Computed values

Within PBEsol, NaLiMnO$_2$ [Amm2] is found to have a calculated direct gap E$_g$^dir of 0.89 eV.

Within r2SCAN+U, CrThI$_4$Br$_2$ [C2/c] is found to have a calculated direct gap E$_g$^dir of 1.46 eV.